When NH<sub>3</sub> adsorption on fluorinated bixbyite In<sub>2</sub>O<sub>3</sub>(111), bridging F coverage 3.4 nm⁻² (undissociated, 0.56 molecules/nm²) is calculated with r²SCAN+rVV10, the shortest adsorbate–surface N–In distance is 2.29 Å, the shortest N-H···F hydrogen bond length, from adsorbate H to acceptor F is 1.81 Å and the largest change in N–H bond distance upon adsorption is 0.013 Å.
When NH<sub>3</sub> on clean InAs(110) (undissociated, 0.64 molecules/nm²) is calculated with r²SCAN+rVV10, the shortest adsorbate–surface N–In distance is 2.34 Å and the largest change in N–H bond distance upon adsorption is 0.008 Å.